DFT results

an O vacancy in a stack of monoclinic HfO2(010) between TiN(001) electrodes with 7.5 more O per nm², 9.7 Å from the electrode's outer plane at interface 2, in the monoclinic HfO2, at a site bonded to 4 Hf, 9.4×10¹³ per cm² by HSE (remark: one site in one model; not checked against measurements) => formation energy at the electrode's Fermi level (against O2 molecules) 6.38 eV, scavenging energy to move this site's O into the electrode (negative if favourable) (on an inner site of the electrode's N, which is pushed towards the interface or into it) 5.80 eV, scavenging energy to move this site's O into the electrode (negative if favourable) (in a vacancy of N that the electrode already has) 1.63 eV, energy to move this site's O to the nearer interface (negative if favourable) 4.11 eV